Simulation summary

aqueous [Sc(H2PO4)2(H2O)4]⁺, octahedral, singlet, ligand bound by 2 phosphoryl O, protonated at phosphoryl O ×4; ligand, in any protonation state: phosphate by ωB97M-V/SMD//B3LYP-D4 with 12 explicit outer waters → total IAO charge of the explicit outer hydration shell 0.64 e
monoclinic HfO2 (space group P21/c), N on O's site next to Ta on Hf's site, on the O site with 3 Hf neighbours at a mean 2.08 Å, net spin 1 μB at charge +3 and 0 μB at charge +2, in a metastable form at charge +2 by HSE06 (remark: one charge is never the lowest (negative U); the pair isn't bound at some charges; such barriers missed their lab check, and real ones can be far lower) → electron capture barrier E_b (classical, CCD, initial charge state q = +3) 1.69 eV, ΔE_b for e⁻ capture (Marcus), initial charge state +3 1.35 eV
alpha-Al2O3 (space group R-3c), Cl on O's site next to Ga on Al's site, charge 0, spin 1/2, about C1 symmetry, nucleus: Ga with 3 O at 1.90 to 2.03 Å and 1 Cl at 2.43 Å, part of the defect and with the most spin by DD-PBE0 on HSE06 geometries (remark: this charge is never the stable one) → ⁶⁹Ga quadrupole coupling constant 40.1 MHz, integrated spin magnetization in the atom's Voronoi volume 0.456 electrons
reaction Rh(C2H4)2(acac)* → Rh(C2H4)(acac)* + C2H4* on Rh(211) precovered with 7.9 NH per nm², 1.78 nm² cell, acac: acetylacetonate by harmonic transition-state theory on optB88-vdW//rev-vdW-DF2 (remark: the same calculation in rev-vdW-DF2 missed its lab check on clean surfaces' barriers; a lower path, on which other bonds change too, may exist; may be too fast, as any rise to the separated fragments isn't counted) → log₁₀ of the forward rate constant k_f (s⁻¹) at 200 °C -3.1, log₁₀ of the forward rate constant k_f (s⁻¹) at 300 °C 0.0, log₁₀ of the forward rate constant k_f (s⁻¹) at 400 °C 2.1, log10(s_r) at 300 °C, with s_r the reactive sticking coefficient without blocking by the layer -6.0
4H-silicon carbide (space group P6_3mc), P–Ga defect pair (P(Si)–Ga(Si)), in its lowest form at each charge by DD-r2SCAN (remark: not checked against measurements) → defect relaxation volume for q = 0 1.5 Å³, rate of change of formation energy with (001) in-plane biaxial tensile strain at charge 0 -40 meV/%, dE_f/dε for uniaxial stress ∥ [100] (ε > 0 in tension, q = 0, min. over orientations) -18 meV/%, strain derivative of the defect formation energy for uniaxial stress along [100] (tensile strain positive), charge state 0, maximum over defect orientations -15 meV/%
indium phosphide, vacancy–Hf defect pair (v(In)–Hf(In)), in the lowest form on its migration path by r2SCAN (remark: this method missed its lab check) → relaxation volume ΔV_rel of the -2 charge state, Fermi energy at the valence band edge -19.2 Å³, relaxation volume ΔV_rel of the -2 charge state, Fermi energy at the conduction band edge -46.5 Å³
Pd2Al3 (space group P-3m1), interstitial O next to a vacancy of Al, vacancy on the 2d Al site by r2SCAN (remark: not checked against measurements; a lower pair with a displaced host atom isn't counted; only metastable, as the same atoms are lower as a pair) → formation energy above that of the most favorable O site, at the Pd-rich extreme where the formation energy of a native defect falls to zero 1.98 eV, formation energy above that of the most favorable O site, at the Al-rich extreme where the formation energy of a native defect falls to zero 3.31 eV, relative formation energy of O (most stable site = 0) at chemical potentials midway between the two limits 2.43 eV
monoclinic zirconia (space group P2_1/c), Y–Cl defect pair (Y(Zr)–Cl(O)), charge 0, on the O site with 3 Zr at 2.05 to 2.16 Å, atom: Cl with 4 Zr at 2.44 to 3.28 Å, 9 O at 2.62 to 3.02 Å and 1 Y at 2.69 Å, part of the defect by r2SCAN → ground-state q_Bader(Cl) -0.70 e